Computed values

| Formula | Space group | experimental value | Method | Result |
|---|---|---|---|---|
| NaAgF$_{4}$ | C2/m | - | r2SCAN | formation energy -1.86 eV per atom |
| ScTiC$_{2}$ | R-3m | - | PBE | density 4.27 g/cm³; energy above competing phases 143 meV/atom; cohesive energy 6.78 eV/atom; states at Fermi level 0.45 per eV per atom |
| Sc$_{2}$Ni$_{2}$Pb | P4/mbm | - | r2SCAN | formation energy -0.48 eV per atom |
| IrO$_{2}$ | P4$_{2}$/mnm | density = 11.7 g/cm³ (tetragonal, 298 K), cohesive energy = 4.6736 eV per atom (tetragonal, 0 K) | r2SCAN | density 11.70 g/cm³; energy above competing phases -490 meV/atom; cohesive energy 5.22 eV/atom; states at Fermi level 0.47 per eV per atom |
| Li$_{4}$Mn$_{3}$O$_{7}$ | P1 | - | r2SCAN | volume 8.6 Å³ per atom |
| cubic VFeSb | - | - | r2SCAN+rVV10 | bulk modulus 72 GPa |
| PtTe2I | P2/m | - | r2SCAN+rVV10 | magnetic moment 0.00 μB per atom |
| NaLiLa$_{2}$O$_{4}$ | I-4m2 | - | HSE06 | theoretical band gap 4.46 eV |